PBEsol on r²SCAN geometries predicts that In solute in NV₂ [P-31m, #162] (rich limits from the elemental reference phases or the onset of spontaneous vacancy formation, neglecting secondary compound phases) (remark: not checked against measurements) has a V-rich equilibrium activation enthalpy of interstitial diffusion, with its most stable site as the zero of energy of 5.48 eV and a N-rich equilibrium activation enthalpy of interstitial diffusion, with its most stable site as the zero of energy of 7.16 eV.
hybrid DFT (HSE06) predicts that La on Hf's site next to interstitial Cu in monoclinic HfO2 [P21/c] (charge +1, spin 1/2, about C1 symmetry, nucleus: La with 7 O at 2.23 to 2.46 Å, part of the defect, 3.07 Å from the atom with the most spin) (remark: hardly checked against measurements for such a metal; the isotropic part lacks core polarization) has an eigenvalue of the ¹³⁹La hyperfine interaction tensor with the smallest absolute value of -3.60 MHz, a middle eigenvalue of the ¹³⁹La hyperfine interaction tensor (ordered by absolute value) of -4.94 MHz and an eigenvalue of the ¹³⁹La hyperfine interaction tensor with the largest absolute value of -5.25 MHz.
PBEsol on HSE06 geometries predicts that Sn on Ga's site next to a vacancy of Ga in beta-Ga2O3 [C2/m] (charge 0, spin 1, on the Ga site with 4 O at a mean 1.84 Å and the Ga site with 4 O at a mean 1.84 Å, about C2h symmetry, nucleus: Ga with 4 O at 1.83 to 1.88 Å, 3.27 Å from the atom with the most spin, mean of 4 alike) (remark: the isotropic part lacks core polarization) has an isotropic hyperfine parameter a(⁶⁹Ga) of -2.45 MHz and a Ga-69 dipolar hyperfine constant A_dip (A∥ = A_iso + 2A_dip) of 0.19 MHz.
hybrid DFT (HSE06) predicts that an N vacancy near the interface of HfO2 on GaN(0001) (4.1 Å into the GaN from interface 1, the Ga face, (0001), of GaN against HfO2, at a site bonded to 4 Ga) (remark: one site in one model; a metastable level; this method missed its lab check) has a defect level above the GaN VBM for a change of charge from +1 to 0 with atoms frozen in the initial-state geometry of 3.78 eV, a lattice relaxation energy following the vertical +1 → 0 transition of 0.75 eV, a defect level above the GaN VBM for a change of charge from 0 to +1 with atoms frozen in the initial-state geometry of 2.18 eV, a lattice relaxation energy following the vertical 0 → +1 transition of 0.86 eV and a 1D configuration coordinate offset ΔQ, charge states +1/0 of 3.8 amu^½ Å.
harmonic transition-state theory on optB88-vdW//rev-vdW-DF2 predicts that the reaction SiH3CH3* → SiH2CH3* + H* on Si-terminated MnP-type RhSi(011) (axes b < a < c) precovered with 12.6 Si per nm² (1.58 nm² cell) (remark: the same calculation in rev-vdW-DF2 missed its lab check on clean surfaces' barriers; the search may have missed a lower arrangement of the layer) has a lg(k_fwd/s⁻¹) at 200 °C of 5.4, a lg(k_fwd/s⁻¹) at 300 °C of 6.5, a lg(k_fwd/s⁻¹) at 400 °C of 7.3, a log10(k_rev/s⁻¹) at 300 °C, per site at unit coverages of 1.0 and a base-10 logarithm of the reactive sticking coefficient at 300 °C of -4.9.
hybrid DFT (HSE06) predicts that a Ge monovacancy in tetragonal GeO₂ (spin magnetic moments of 1 and 2 μB in charge states -1 and -2, respectively, metastable in charge state -1) (remark: may be a broken-symmetry spin state) has a (-2/-1) CTL above the VBM of 1.28 eV and a (-2/-1) CTL below the CBM of 2.49 eV.
DFT (r2SCAN) predicts that an O atom (bonded to 4 In; 3.99 Å from the defect) at interstitial H (charge +1; as a hydroxyl; nearest metals Zn at 2.4 Å, Ga at 2.5 Å, In at 2.7 Å, In at 2.7 Å and In at 3.0 Å) in In-Ga-Zn oxide (amorphous, 5:1:6 metal atomic ratio) (remark: not checked against measurements; a learned potential made the glass; includes a lasting rearrangement of the glass; without the cell's charged background, about 0.2 eV higher per unit of positive charge; with the core hole its sign may differ) has an initial-state oxygen 1s core-electron binding energy minus its mean value in the film without defects of 0.48 eV and an initial-state O 1s core-level shift (CLS) from the same atom's binding energy in the pristine structure of 0.06 eV.
RPBE//rev-vdW-DF2 predicts that SiH₂CH₃* on Pt(111) (remark: the same calculation in rev-vdW-DF2 missed its lab check) has an E_form (ref. CH₄(g), SiH₄(g), H₂(g)) of -0.39 eV.